DFT results

Pt<sub>4</sub>Pd<sub>6</sub>LiAg (I4/mmm); DFT (PBEsol); formation energy: -0.09 eV/atom
AgFeI<sub>4</sub> (I-4); HSE06 hybrid DFT (remark: not the ground state; doubtful: it includes the strain energy of another functional's geometry); formation energy: -0.52 eV/atom
Ca2La2Ag2SeS5 (Cm); SevenNet-0 (machine-learned potential); formation energy: -1.57 eV/atom
Nb<sub>2</sub>AuC (P6<sub>3</sub>/mmc); HSE06 hybrid DFT; formation energy: -0.51 eV/atom
CrGaS3 (Cmc21); r²SCAN+rVV10; formation energy: -1.01 eV/atom
PbGeS<sub>2</sub> (R-3m); DFT-LDA; formation energy: -0.46 eV/atom
Mg<sub>3</sub>Au<sub>2</sub>Cu (Cmmm); DFT (PBEsol); formation energy: -0.42 eV/atom
Li<sub>2</sub>PbGeSe<sub>4</sub> (I-42m); DFT-LDA; formation energy: -0.73 eV/atom
PbMg<sub>3</sub>SSe<sub>3</sub> (Pmm2); DFT-LDA; formation energy: -0.95 eV/atom
GaAlB2Sb4 (Amm2); PET-OMAD-S (machine-learned potential); formation energy: 0.27 eV/atom
LaCuIn (P6<sub>3</sub>/mmc); MACE-MPA-0 (machine-learned potential); formation energy: -0.35 eV/atom
YZr<sub>2</sub>N<sub>3</sub> (P-3m1); PET-OMat-S (machine-learned potential); formation energy: -1.83 eV/atom
Ti<sub>2</sub>Ir<sub>2</sub>NiCuAl<sub>2</sub> (P-4m2); r2SCAN meta-GGA; formation energy: -0.79 eV/atom
ordered In<sub>0.4</sub>Al<sub>0.6</sub>As<sub>0.2</sub>Sb<sub>0.8</sub> (R3m); DFT (PBEsol); formation energy: -0.11 eV/atom
Mn<sub>3</sub>PtC (P-4m2); MS-B86bl; formation energy: -0.29 eV/atom
LiVSe<sub>3</sub> (Cm); BEEF-vdW; formation energy: -0.66 eV/atom
Pb<sub>2</sub>AlNbO<sub>6</sub> (Fm-3m); SevenNet-l3i5 (machine-learned potential); formation energy: -2.09 eV/atom
ordered Ta<sub>0.5</sub>Nb<sub>1.5</sub>CP (P3m1); r²SCAN+SOC (remark: doubtful: it includes the strain energy of another functional's geometry); formation energy: -0.90 eV/atom
Nb3W2 (I4/mmm); HSE06 hybrid DFT; formation energy: -0.03 eV/atom
MoMn2Al (Fm-3m); PET-OMat-S (machine-learned potential); formation energy: -0.22 eV/atom
TaMoAs<sub>2</sub> (Imm2); DFT-LDA; formation energy: -0.44 eV/atom
TiNbTa<sub>4</sub>C<sub>6</sub> (C2/m); DFT (PBEsol); formation energy: -0.75 eV/atom
Zn<sub>3</sub>GaAl (P6<sub>3</sub>mc); SG4; formation energy: 0.02 eV/atom
BaMgZn2Al2 (P-3m1); HSE06 hybrid DFT (remark: doubtful: it includes the strain energy of another functional's geometry); formation energy: -0.18 eV/atom
PdAg (P-6m2); r2SCAN meta-GGA; formation energy: -0.07 eV/atom
MoZr<sub>2</sub>Se<sub>3</sub>Te<sub>3</sub> (Cm); DFT-LDA (remark: not the ground state; doubtful: it includes the strain energy of another functional's geometry); formation energy: -0.76 eV/atom
ordered In<sub>0.5</sub>Ga<sub>0.25</sub>Al<sub>0.25</sub>Sb (P-4m2); DFT (PBEsol); formation energy: -0.08 eV/atom
HfWO<sub>5</sub> (Amm2); DFT (PBEsol); formation energy: -2.64 eV/atom
Sr3PbS4 (P4/mmm); RPA@r²SCAN; formation energy: -2.09 eV/atom
HfWS2Te2 (P-6m2); rVV10; formation energy: -0.73 eV/atom
ordered Cs<sub>0.5</sub>Rb<sub>0.5</sub>HSe (Pm); r²SCAN+SOC; formation energy: -0.83 eV/atom
ScYN<sub>2</sub> (Pmmn); BLYP (remark: doubtful: it includes the strain energy of another functional's geometry); formation energy: -2.05 eV/atom